1. amorphous gallium-zinc oxide (1:1 Ga:Zn), O atom (bonded to 3 Ga; 2.86 Å from the defect) at an O vacancy holding one H (charge +1; as H on metal; the missing O was bonded to 1 Ga and 3 Zn; nearest metals Ga at 1.9 Å, Zn at 2.1 Å, Zn at 2.7 Å, Ga at 2.8 Å and Zn at 3.1 Å): r2SCAN (remark: such values missed their lab check; a learned potential made the glass) quadrupole coupling C_Q of ¹⁷O 6.06 MHz, field-gradient asymmetry η 0.29
2. amorphous InGaZnO_x (In/Ga/Zn molar ratio 1/4/1), O atom (bonded to 1 In, 2 Ga and 1 Zn; 3.21 Å from the defect) at interstitial H (charge -1; as a hydroxyl; nearest metals Zn at 2.4 Å, Ga at 2.5 Å, In at 2.6 Å, Zn at 2.7 Å and Zn at 2.7 Å): HSE06 on r2SCAN geometries (remark: such values missed their lab check; a learned potential made the glass; it may ionize in a larger cell; metals trap two of the electrons, and in HSE06 such forms are almost never as stable as charge +1) quadrupole coupling C_Q of ¹⁷O 4.10 MHz
3. amorphous gallium-zinc oxide (2:1 Ga:Zn), O atom (bonded to 2 Ga and 1 Zn; 2.68 Å from the defect) at an O vacancy holding one H (charge -1; as H on metal; the missing O was bonded to 3 Ga; nearest metals Ga at 1.5 Å, Ga at 2.0 Å, Zn at 2.7 Å, Ga at 2.8 Å and Zn at 3.4 Å): HSE06 on r2SCAN geometries (remark: such values missed their lab check; a learned potential made the glass; metals trap two of the electrons) quadrupole coupling C_Q of ¹⁷O 5.37 MHz
4. amorphous indium-gallium oxide (1:2 In:Ga), O atom (bonded to 2 In and 1 Ga; 4.00 Å from the defect) at an O vacancy (charge +2; the missing O was bonded to 2 In and 1 Ga; nearest metals In at 1.6 Å, Ga at 2.6 Å, In at 2.6 Å, Ga at 3.1 Å and Ga at 3.6 Å): r2SCAN (remark: such values missed their lab check; a learned potential made the glass; includes a lasting rearrangement of the glass) quadrupole coupling C_Q of ¹⁷O 4.27 MHz, field-gradient asymmetry η 0.38
5. amorphous Ga-Zn oxide (Ga:Zn = 1:5), O atom (bonded to 1 Ga and 2 Zn; to 1 Ga and 3 Zn without the defect; 2.78 Å from the defect) at interstitial H (charge -1; as H on metal; nearest metals Zn at 1.6 Å, Ga at 1.7 Å, Ga at 3.1 Å, Zn at 3.2 Å and Zn at 3.4 Å): r2SCAN (remark: such values missed their lab check; a learned potential made the glass; usually not the lowest form at this charge) quadrupole coupling C_Q of ¹⁷O 4.28 MHz, field-gradient asymmetry η 0.60
6. amorphous In-Zn oxide (In:Zn = 2:1), O atom (bonded to 3 In and 1 Zn; 3.72 Å from the defect) at an O vacancy (charge +2; the missing O was bonded to 3 In; nearest metals In at 2.1 Å, In at 2.5 Å, In at 2.8 Å, Zn at 3.0 Å and Zn at 3.3 Å): r2SCAN (remark: such values missed their lab check; a learned potential made the glass; includes a lasting rearrangement of the glass) quadrupole coupling C_Q of ¹⁷O 3.46 MHz, field-gradient asymmetry η 0.55
7. amorphous gallium-zinc oxide (5:1 Ga:Zn), O atom (bonded to 3 Ga at 1.85 to 1.93 Å), defect-free, quenched sample 7: LAK on r2SCAN geometries (remark: such values missed their lab check; a learned potential made the glass) quadrupole coupling C_Q of ¹⁷O 4.71 MHz
8. amorphous InGaZnO_x (In/Ga/Zn molar ratio 4/1/1), O atom (bonded to 2 In and 1 Ga at 1.79 to 2.14 Å), defect-free, quenched sample 7: r2SCAN with semicore states (remark: such values missed their lab check; a learned potential made the glass) quadrupole coupling C_Q of ¹⁷O 5.40 MHz